According to rVV10, Se [C2/m] has a density of states within about 0.2 eV of the Fermi level of 0.594 states/eV per atom and a mean Fermi velocity of 6.116 10⁵ m/s.

According to GGA-PBEsol, Y₂ScRh₃Ni₃In₃ [Imm2] has a formation energy of -0.5 eV/atom.

At the GGA-PBEsol level, BaZnF₄ [Cmcm] shows a lowest optical phonon at the zone centre (negative if imaginary) of -97.07 cm⁻¹, a mean electronic relative permittivity of 2.616 and a long-wavelength refractive index (mean over directions) of 1.617. In the lab, BaZnF4 (Cmc21) shows a refractive index of 1.517 (at 530 nm, middle principal value).

According to PBEsol+DMFT, Ni₃Zn₃Ga [R-3m] has a largest lasting moment of a d shell in the paramagnet of 0.045 μB, a largest instantaneous moment of a d shell of 0.907 μB and a mass enhancement of the quasiparticles of 1.170.

At the r²SCAN level, MgHg₃SeTe₃ [R3m] (-1.6% biaxial strain in the (0001) plane) (remark: without LO-TO splitting) shows a highest zone-center phonon frequency of 262 cm-1.

According to HSE, Zr₃MnO [Pm-3m] (-3% uniaxial strain along [110], other dimensions held) (remark: without LO-TO splitting) has a highest zone-center phonon frequency of 559 cm-1.

According to HSE, SrZrAu₂Zn₂ [P-3m1] has a volume of 22 Å³/atom.

According to r²SCAN, SiGe₃ [R3m] (-1.5% biaxial strain in the (0001) plane) has a volume of 22 Å³/atom.

At the r²SCAN level, AgCuAl₂ [I4/mmm] (on the lattice of AgCuZn2) shows a mean distance to the nearest neighbour of 2.675 Å and a mean distance from the Al site to its 12 nearest neighbours of 2.712 Å.

At the DD-r²SCANH level, hexagonal Ga₂S₃ (+2% biaxial strain in the (0001) plane, other dimensions held) shows a calculated smallest direct gap of 3.478 eV. In the lab, unstrained Ga2S3 (Cc) shows a band gap of 3.2 eV.

According to SOGGA11, In₃Sn₂ [P-3m1] has a volume of 30 Å³/atom.

According to r²SCAN, α2-Ti₃Ga has a density of 5.479 g/cm³, a mean distance to the nearest neighbour of 2.784 Å, a lattice constant a of 5.685 Å, a lattice constant c of 4.620 Å and a mean distance from the Ga site to its 12 nearest neighbours of 2.827 Å. In the lab, it shows a = 5.75, c = 4.636 Å (α2, D0_19).

At the PET-OMat-S+D3(BJ) (machine-learned potential) level, ScGaN₂ [R-3m] (+2% uniaxial strain along [0001]) shows a volume of 11 Å³/atom.

At the r²SCAN level, Pb₃SeTe₂ [P-3m1] (remark: without LO-TO splitting) shows a highest zone-center phonon frequency of 131 cm-1.

According to MACE-MPA-0 (machine-learned potential), Ga4AlSb5 [Imm2] (+6.75% shear strain between [001] and [010]) has a lowest optical phonon at the zone centre (negative if imaginary) of 45.21 cm⁻¹.

At the r²SCAN level, BaCdBiH [P3m1] shows a volume of 27 Å³/atom.

At the vdW-DF-C09 level, Hf3Ge [Pm-3m] (remark: doubtful: it includes the strain energy of another functional's geometry) shows a formation energy of -0.3 eV/atom.

According to GGA-PBEsol, Cs3RbAs4H4 [P1] (at 3 GPa) has a volume of 22 Å³/atom.

According to PET-OMAD-S (machine-learned potential), AlBAs2 [P-4m2] (-3% biaxial strain in the (100) plane) has a volume of 17 Å³/atom.

At the r²SCAN+rVV10+SOC level, Pb2SSe [C2/m] shows a formation energy of -0.6 eV/atom.

At the r²SCAN level, Os3As2 [P-3m1] (+3% shear strain between [0001] and [11-20]) shows a lowest optical phonon at the zone centre (negative if imaginary) of 76.80 cm⁻¹.

According to GGA-PBEsol, Na₂GeMoN₄ [I-4] (+1.6% uniaxial strain along [001]) has a lowest optical phonon at the zone centre (negative if imaginary) of 131.1 cm⁻¹, a mean electronic relative permittivity of 5.639, a long-wavelength refractive index (mean over directions) of 2.375 and a birefringence (extraordinary less ordinary index) of 0.047.

According to DFT-LDA, InGaAs2 [Cm] (-0.75% biaxial strain in the (001) plane) has a volume of 25 Å³/atom.

At the HSE level, chalcopyrite AgInTe₂ (at 1.5 GPa) shows a lowest optical phonon at the zone centre (negative if imaginary) of 28.22 cm⁻¹.

At the HSE level, SbGa3N3As [P3m1] shows a volume of 17 Å³/atom.

At the PET-OMat-S (machine-learned potential) level, SrNiCuZn [R3m] shows a volume of 20 Å³/atom.

According to TASK, Cs₄Pt₂S₂TeSe [Cm] (at 2 GPa) has a calculated band gap of 1.6 eV.

At the GGA-PBEsol level, AlSc₂In [P4/mmm] (remark: doubtful: differences from other cells or methods may come from unequal k-meshes, smearings or other settings) shows an elastic constant C44 of 72.23 GPa.

At the GGA-PBEsol level, NaAsS2 [R-3m] shows a mean electron effective mass of 0.22 m_e.

According to PET-OMAD-S (machine-learned potential), Mg2CdHgS2Se2 [Pmm2] has a formation energy of -0.8 eV/atom.

According to SOGGA, MgBe3Se4 [P-43m] has a volume of 19 Å³/atom.

According to r²SCAN, Co₄Ni₂Al₃In₃ [I4/mmm] has a density of states within about 0.4 eV of the Fermi level of 0.499 states/eV per atom, a spin polarisation near the Fermi level of -11.62 %, a highest zone-centre vibration of the computed cell of 292.6 cm⁻¹, a largest spin moment on one atom of 0.909 μB and an energy of mixing from Co2NiAl3 and Co2NiIn3 in the P4/mmm structure of 80.27 meV/atom.